First-principles data

Compound & Space group & Theory & Remark & Mean electron effective mass [m_e] \\
\hline
KLa$_2$FeO$_6$ & R$\bar{3}$ & r²SCAN+rVV10 & - & 1.96 \\
YBiS$_2$Se & P2/m & r²SCAN+D3(BJ) & - & 0.33 \\
K$_2$Zn$_2$PAs & P$\bar{6}$m2 & PBEsol & - & 0.08 \\
Sc$_4$AlN$_5$ & I4/m & PBEsol & doubtful: the gap is so narrow that the bands may be inverted & 0.25 \\
In$_4$GaAl$_3$P$_8$ & I$\bar{4}$m2 & PBEsol & - & 0.16 \\
silver aluminum ditelluride & P3m1 & r²SCAN+D3(BJ) & doubtful: the gap is so narrow that the bands may be inverted & 0.21 \\
K$_3$MgZnBiO$_6$ & C2 & PBEsol & - & 0.42 \\
CdHgZn$_2$S$_4$ & I$\bar{4}$ & LDA & - & 0.10 \\
MgZn$_3$STe$_3$ & Pmm2 & PBEsol & - & 0.13 \\
SrCaCl$_4$ & Cmmm & PBEsol & - & 0.52 \\
ScAlN$_2$ & R$\bar{3}$m & optB88-vdW & - & 0.37 \\
Sc2In2YN5 & R3m & HSE06 & - & 0.55 \\
HgTeSeS & C2/m & LDA & - & 0.25 \\
KBSiS$_4$ & I$\bar{4}$ & r2SCAN & - & 0.81 \\
SrNbSbO$_6$ & Cm & PBEsol & - & 0.71 \\
CsNaHgS$_2$ & I$\bar{4}$m2 & r2SCAN & - & 0.24 \\
Sc$_2$InAl$_3$N$_6$ & Pm & r2SCAN & - & 0.46 \\
half-Heusler NbIrGe & - & WC & - & 0.23 \\
Mg$_4$TeS$_2$Se & Pmm2 & optB88-vdW & - & 0.25 \\
Cs$_2$ZrBr$_5$I & I4mm & LDA & doubtful & 1.47 \\
KB$_2$AsO$_6$ & R$\bar{3}$ & TASK & doubtful & 1.29 \\
B$_6$P$_2$AsSb$_3$ & P3m1 & HISS & - & 0.36 \\
K2Li2SeTe & P4mm & MVS & - & 0.35 \\
Li$_2$TlSbBr$_6$ & R$\bar{3}$ & optB88-vdW & doubtful & 0.66 \\